Simulation summary

crystal; case; functional; nearest-neighbour C_ads–Rh_surf distance [Å]; length of the longest C-H bond within the adsorbed species [Å]; C–C bond length in the adsorbate [Å]
C2H5 adsorbed on Rh(111) precovered with 1.3 hfac per nm²; 1.57 nm² cell, hfac: hexafluoroacetylacetonate; rev-vdW-DF2; 2.10; 1.11; 1.51